Relaxed structures from a DFT study of atomic H adsorbed on Al-terminated Al3Ti(110) precovered with 8.6 Br per nm²

They can include metastable forms and reference structures, such as a clean host or a free molecule. Learned potentials proposed many of the starting structures, and made any amorphous part.

A slab (Al66Br12HTi18), relaxed in rev-vdW-DF2 with the first 48 atoms held:
97
Lattice="10.842 0 0 -2.7105 12.9145 0 0 0 25" pbc="T T F"
Al 1.355 2.152 6
Al 4.066 2.152 6
Al 6.776 2.152 6
Al 9.487 2.152 6
Al -1.355 6.457 6
Al 1.355 6.457 6
Al 4.066 6.457 6
Al 6.776 6.457 6
Al -1.355 10.762 6
Al 1.355 10.762 6
Al 4.066 10.762 6
Al 6.776 10.762 6
Al 0 0 7.355
Ti 2.711 0 7.355
Al 5.421 0 7.355
Ti 8.132 0 7.355
Ti 0 4.305 7.355
Al 2.71 4.305 7.355
Ti 5.421 4.305 7.355
Al 8.132 4.305 7.355
Al 0 8.61 7.355
Ti 2.711 8.61 7.355
Al 5.421 8.61 7.355
Ti 8.131 8.61 7.355
Al 1.355 2.152 8.71
Al 4.066 2.152 8.71
Al 6.776 2.152 8.71
Al 9.487 2.152 8.71
Al -1.355 6.457 8.71
Al 1.355 6.457 8.71
Al 4.066 6.457 8.71
Al 6.776 6.457 8.71
Al -1.355 10.762 8.71
Al 1.355 10.762 8.71
Al 4.066 10.762 8.71
Al 6.776 10.762 8.71
Ti 0 0 10.066
Al 2.711 0 10.066
Ti 5.421 0 10.066
Al 8.132 0 10.066
Al 0 4.305 10.066
Ti 2.71 4.305 10.066
Al 5.421 4.305 10.066
Ti 8.132 4.305 10.066
Ti 0 8.61 10.066
Al 2.711 8.61 10.066
Ti 5.421 8.61 10.066
Al 8.131 8.61 10.066
Al 9.436 2.142 11.381
Al 4.044 2.195 11.438
Al -1.342 6.436 11.367
Al 4.04 6.492 11.374
Al 6.773 6.469 11.396
Al -1.355 10.717 11.368
Al 1.381 10.758 11.39
Al 4.117 10.755 11.379
Al 1.325 2.128 11.518
Al 6.793 10.733 11.526
Al 6.735 2.175 11.589
Al 1.338 6.473 11.559
Ti -0.073 4.263 12.694
Ti 2.733 8.662 12.683
Ti 5.333 4.414 12.816
Al 8.074 4.389 12.842
Al 0.046 8.65 12.824
Ti 8.209 8.572 12.762
Al -2.691 12.82 12.84
Ti 0.068 12.872 12.79
Ti 5.472 12.894 12.796
Al 2.65 4.345 12.854
Al 5.441 8.54 12.859
Al 2.779 12.834 12.903
Al 4.343 2.022 13.998
Al 9.476 2.187 14.035
Al -1.185 6.436 14.024
Al -1.19 10.84 13.957
Al 3.906 6.566 14.065
Al 1.46 10.74 14.134
Al 4.184 10.689 14.064
Al 6.805 6.479 14.162
H -0.048 5.02 14.336
Al 1 3.406 14.884
Al 7.102 0.928 15.029
Al 6.563 11.908 15.039
Br 2.397 1.174 15.229
Al 1.82 8.104 15.175
Br 8.138 9.587 15.292
Br 5.222 3.681 15.434
Br 8.445 2.748 16.211
Br -0.208 7.065 16.212
Br 4.975 10.276 16.345
Br 7.081 6.418 16.502
Br 3.443 6.789 16.53
Br 1.337 10.129 16.599
Br 5.735 0.422 16.84
Br 7.727 12.7 16.896
Br 1.177 3.806 17.134

A slab (Al66Br12HTi18), relaxed in rev-vdW-DF2 with the first 48 atoms held:
97
Lattice="10.842 0 0 -2.7105 12.9145 0 0 0 25" pbc="T T F"
Al 1.355 2.152 6
Al 4.066 2.152 6
Al 6.776 2.152 6
Al 9.487 2.152 6
Al -1.355 6.457 6
Al 1.355 6.457 6
Al 4.066 6.457 6
Al 6.776 6.457 6
Al -1.355 10.762 6
Al 1.355 10.762 6
Al 4.066 10.762 6
Al 6.776 10.762 6
Al 0 0 7.355
Ti 2.711 0 7.355
Al 5.421 0 7.355
Ti 8.132 0 7.355
Ti 0 4.305 7.355
Al 2.71 4.305 7.355
Ti 5.421 4.305 7.355
Al 8.132 4.305 7.355
Al 0 8.61 7.355
Ti 2.711 8.61 7.355
Al 5.421 8.61 7.355
Ti 8.131 8.61 7.355
Al 1.355 2.152 8.71
Al 4.066 2.152 8.71
Al 6.776 2.152 8.71
Al 9.487 2.152 8.71
Al -1.355 6.457 8.71
Al 1.355 6.457 8.71
Al 4.066 6.457 8.71
Al 6.776 6.457 8.71
Al -1.355 10.762 8.71
Al 1.355 10.762 8.71
Al 4.066 10.762 8.71
Al 6.776 10.762 8.71
Ti 0 0 10.066
Al 2.711 0 10.066
Ti 5.421 0 10.066
Al 8.132 0 10.066
Al 0 4.305 10.066
Ti 2.71 4.305 10.066
Al 5.421 4.305 10.066
Ti 8.132 4.305 10.066
Ti 0 8.61 10.066
Al 2.711 8.61 10.066
Ti 5.421 8.61 10.066
Al 8.131 8.61 10.066
Al 4.06 2.144 11.339
Al 6.775 2.104 11.392
Al 1.369 2.184 11.37
Al 9.489 2.156 11.416
Al -1.35 6.46 11.395
Al 1.347 6.464 11.385
Al 4.074 10.776 11.421
Al 6.741 10.771 11.358
Al 4.051 6.439 11.519
Al 6.784 6.436 11.531
Al -1.384 10.777 11.502
Al 1.371 10.782 11.502
Ti 2.706 0.05 12.726
Ti 5.419 4.21 12.684
Ti 0.009 4.361 12.748
Ti 8.147 0.01 12.796
Al 0.009 0.176 12.83
Al 2.716 4.197 12.789
Al 8.13 4.208 12.849
Ti 2.708 8.603 12.806
Ti 8.136 8.586 12.845
Al 5.423 8.658 12.835
Al 5.428 0.111 12.862
Al -0.012 8.578 12.862
Al 7.115 10.784 13.882
Al 1.531 6.347 14.021
Al 1.308 2.242 14.107
Al 4.095 2.189 14.07
Al 9.334 6.363 14.05
Al 3.779 10.822 14.071
Al 6.786 2.204 14.167
Al 9.5 2.25 14.208
H 0.006 5.296 14.414
Br 5.412 5.432 14.94
Al 3.825 7.548 14.916
Al 6.979 7.508 14.944
Br -0.149 11.683 14.932
Al 1.575 9.528 14.976
Al -1.699 9.5 15.177
Br 5.652 11.956 15.423
Br 2.72 2.263 16.152
Br 2.34 5.955 16.342
Br 8.518 5.981 16.379
Br 6.311 1.967 16.468
Br 9.96 2.115 16.515
Br 2.737 10.962 16.573
Br 5.363 8.287 16.733
Br 0.125 8.544 16.663
Br 8.188 10.416 17.151

A slab (Al66Br12HTi18), relaxed in rev-vdW-DF2 with the first 48 atoms held:
97
Lattice="10.842 0 0 -2.7105 12.9145 0 0 0 25" pbc="T T F"
Al 1.355 2.152 6
Al 4.066 2.152 6
Al 6.776 2.152 6
Al 9.487 2.152 6
Al -1.355 6.457 6
Al 1.355 6.457 6
Al 4.066 6.457 6
Al 6.776 6.457 6
Al -1.355 10.762 6
Al 1.355 10.762 6
Al 4.066 10.762 6
Al 6.776 10.762 6
Al 0 0 7.355
Ti 2.711 0 7.355
Al 5.421 0 7.355
Ti 8.132 0 7.355
Ti 0 4.305 7.355
Al 2.71 4.305 7.355
Ti 5.421 4.305 7.355
Al 8.132 4.305 7.355
Al 0 8.61 7.355
Ti 2.711 8.61 7.355
Al 5.421 8.61 7.355
Ti 8.131 8.61 7.355
Al 1.355 2.152 8.71
Al 4.066 2.152 8.71
Al 6.776 2.152 8.71
Al 9.487 2.152 8.71
Al -1.355 6.457 8.71
Al 1.355 6.457 8.71
Al 4.066 6.457 8.71
Al 6.776 6.457 8.71
Al -1.355 10.762 8.71
Al 1.355 10.762 8.71
Al 4.066 10.762 8.71
Al 6.776 10.762 8.71
Ti 0 0 10.066
Al 2.711 0 10.066
Ti 5.421 0 10.066
Al 8.132 0 10.066
Al 0 4.305 10.066
Ti 2.71 4.305 10.066
Al 5.421 4.305 10.066
Ti 8.132 4.305 10.066
Ti 0 8.61 10.066
Al 2.711 8.61 10.066
Ti 5.421 8.61 10.066
Al 8.131 8.61 10.066
Al 4.064 2.155 11.37
Al 9.471 2.161 11.406
Al -1.336 6.467 11.406
Al 1.365 6.471 11.359
Al 4.041 6.486 11.363
Al 6.761 6.47 11.382
Al -1.36 10.703 11.407
Al 1.353 10.729 11.383
Al 4.082 10.762 11.4
Al 1.362 2.13 11.546
Al 6.765 10.747 11.528
Al 6.771 2.174 11.563
Ti 5.371 4.355 12.749
Ti 8.146 8.574 12.741
Ti 8.153 0.022 12.838
Ti -0.009 4.326 12.767
Al 2.7 4.322 12.825
Al 5.411 8.533 12.823
Ti 2.727 8.621 12.784
Ti 0.029 12.848 12.76
Al 5.443 0.03 12.922
Al 8.113 4.387 12.862
Al 0.01 8.614 12.851
Al 8.13 12.801 12.876
Al 3.945 2.152 13.908
Al 1.248 6.435 13.955
Al 4.129 6.391 14.008
Al 9.485 2.21 14.072
Al 6.764 6.465 14.126
Al 9.423 6.489 14.149
Al 4.179 10.739 14.088
Al -1.171 10.803 14.115
Al 1.491 10.772 14.092
H 0.034 4.922 14.485
Al 1.116 3.317 14.881
Al 7.08 1.071 15.103
Al 6.487 11.934 15.088
Br 7.874 9.601 15.19
Br 2.339 1.03 15.336
Br 5.523 3.298 15.287
Br 2.645 7.488 15.679
Br 8.708 2.795 16.333
Br 0.374 10.469 16.251
Br 6.204 6.595 16.429
Br -0.898 6.761 16.422
Br 4.78 10.204 16.37
Br 5.894 0.35 16.971
Br 1.737 4.058 16.968
Br 7.626 12.568 17.01

A slab (Al66Br12HTi18), relaxed in rev-vdW-DF2 with the first 48 atoms held:
97
Lattice="10.842 0 0 -2.7105 12.9145 0 0 0 25" pbc="T T F"
Al 1.355 2.152 6
Al 4.066 2.152 6
Al 6.776 2.152 6
Al 9.487 2.152 6
Al -1.355 6.457 6
Al 1.355 6.457 6
Al 4.066 6.457 6
Al 6.776 6.457 6
Al -1.355 10.762 6
Al 1.355 10.762 6
Al 4.066 10.762 6
Al 6.776 10.762 6
Al 0 0 7.355
Ti 2.711 0 7.355
Al 5.421 0 7.355
Ti 8.132 0 7.355
Ti 0 4.305 7.355
Al 2.71 4.305 7.355
Ti 5.421 4.305 7.355
Al 8.132 4.305 7.355
Al 0 8.61 7.355
Ti 2.711 8.61 7.355
Al 5.421 8.61 7.355
Ti 8.131 8.61 7.355
Al 1.355 2.152 8.71
Al 4.066 2.152 8.71
Al 6.776 2.152 8.71
Al 9.487 2.152 8.71
Al -1.355 6.457 8.71
Al 1.355 6.457 8.71
Al 4.066 6.457 8.71
Al 6.776 6.457 8.71
Al -1.355 10.762 8.71
Al 1.355 10.762 8.71
Al 4.066 10.762 8.71
Al 6.776 10.762 8.71
Ti 0 0 10.066
Al 2.711 0 10.066
Ti 5.421 0 10.066
Al 8.132 0 10.066
Al 0 4.305 10.066
Ti 2.71 4.305 10.066
Al 5.421 4.305 10.066
Ti 8.132 4.305 10.066
Ti 0 8.61 10.066
Al 2.711 8.61 10.066
Ti 5.421 8.61 10.066
Al 8.131 8.61 10.066
Al 6.786 6.454 11.348
Al 4.058 2.165 11.376
Al 9.467 2.154 11.391
Al -1.349 6.448 11.428
Al 1.326 6.475 11.396
Al 4.056 6.471 11.405
Al -1.359 10.712 11.408
Al 1.358 10.749 11.383
Al 4.095 10.762 11.401
Al 6.778 10.741 11.529
Al 1.348 2.149 11.555
Al 6.76 2.161 11.565
Ti 2.745 8.621 12.678
Ti 8.178 8.565 12.74
Ti 8.155 0.001 12.83
Ti -0.038 4.342 12.786
Ti 5.372 4.373 12.755
Al 8.099 4.35 12.787
Al 5.425 8.537 12.845
Al 0.038 8.654 12.833
Ti 0.036 12.875 12.758
Al 2.689 4.361 12.906
Al 8.13 12.803 12.887
Al 2.736 12.904 12.927
Al 4.088 2.148 13.911
Al 9.459 2.188 14.044
Al 6.755 6.421 14.015
Al 1.458 6.636 14.079
Al 1.514 10.699 14.101
Al 4.157 10.687 14.09
Al -1.157 10.837 14.13
Al -1.345 6.447 14.236
Al 4.088 6.513 14.226
H -0.324 4.871 14.498
Al 1.001 3.395 14.962
Al 7.063 1.027 15.089
Al 6.467 11.904 15.109
Br 7.939 9.545 15.189
Br 2.363 1.139 15.273
Br 5.554 3.38 15.327
Br 0.274 7.113 16.143
Br 7.758 6.116 16.209
Br 0.348 10.682 16.26
Br 8.709 2.603 16.355
Br 4.85 10.199 16.369
Br 4.03 6.565 16.567
Br 5.82 0.325 16.927
Br 7.733 12.497 16.972
Br 1.337 3.812 17.186

A slab (Al66Br12Ti18), relaxed in rev-vdW-DF2 with the first 48 atoms held:
96
Lattice="10.842 0 0 -2.7105 12.9145 0 0 0 25" pbc="T T F"
Al 1.355 2.152 6
Al 4.066 2.152 6
Al 6.776 2.152 6
Al 9.487 2.152 6
Al -1.355 6.457 6
Al 1.355 6.457 6
Al 4.066 6.457 6
Al 6.776 6.457 6
Al -1.355 10.762 6
Al 1.355 10.762 6
Al 4.066 10.762 6
Al 6.776 10.762 6
Al 0 0 7.355
Ti 2.711 0 7.355
Al 5.421 0 7.355
Ti 8.132 0 7.355
Ti 0 4.305 7.355
Al 2.71 4.305 7.355
Ti 5.421 4.305 7.355
Al 8.132 4.305 7.355
Al 0 8.61 7.355
Ti 2.711 8.61 7.355
Al 5.421 8.61 7.355
Ti 8.131 8.61 7.355
Al 1.355 2.152 8.71
Al 4.066 2.152 8.71
Al 6.776 2.152 8.71
Al 9.487 2.152 8.71
Al -1.355 6.457 8.71
Al 1.355 6.457 8.71
Al 4.066 6.457 8.71
Al 6.776 6.457 8.71
Al -1.355 10.762 8.71
Al 1.355 10.762 8.71
Al 4.066 10.762 8.71
Al 6.776 10.762 8.71
Ti 0 0 10.066
Al 2.711 0 10.066
Ti 5.421 0 10.066
Al 8.132 0 10.066
Al 0 4.305 10.066
Ti 2.71 4.305 10.066
Al 5.421 4.305 10.066
Ti 8.132 4.305 10.066
Ti 0 8.61 10.066
Al 2.711 8.61 10.066
Ti 5.421 8.61 10.066
Al 8.131 8.61 10.066
Al -1.336 6.439 11.345
Al 9.44 2.145 11.392
Al 4.054 2.197 11.434
Al 4.039 6.493 11.372
Al 6.773 6.468 11.397
Al -1.354 10.721 11.369
Al 1.377 10.757 11.39
Al 4.117 10.753 11.381
Al 1.327 2.132 11.511
Al 6.795 10.739 11.516
Al 6.74 2.174 11.597
Al 1.331 6.471 11.579
Ti -0.053 4.236 12.658
Ti 2.728 8.657 12.678
Ti 5.341 4.417 12.814
Ti 8.197 8.591 12.763
Al 0.036 8.652 12.82
Al -2.693 12.848 12.846
Ti 0.066 12.884 12.795
Ti 5.469 12.887 12.795
Al 2.645 4.357 12.88
Al 8.105 4.396 12.863
Al 5.434 8.558 12.853
Al 2.776 12.821 12.9
Al 4.374 2.017 13.99
Al -1.247 6.448 13.975
Al -1.202 10.854 13.958
Al 9.476 2.215 14.051
Al 3.931 6.571 14.063
Al 1.45 10.727 14.138
Al 4.17 10.686 14.071
Al 6.788 6.51 14.159
Al 1.02 3.376 14.946
Al 7.098 0.915 15.028
Al 6.561 11.903 15.038
Al 1.832 8.066 15.147
Br 2.416 1.186 15.242
Br 8.165 9.569 15.306
Br 5.23 3.683 15.432
Br -0.14 6.857 16.122
Br 8.429 2.718 16.234
Br 4.979 10.262 16.343
Br 7.107 6.413 16.493
Br 3.461 6.771 16.526
Br 1.28 10.039 16.595
Br 5.71 0.38 16.82
Br 7.739 12.688 16.89
Br 1.198 3.721 17.216
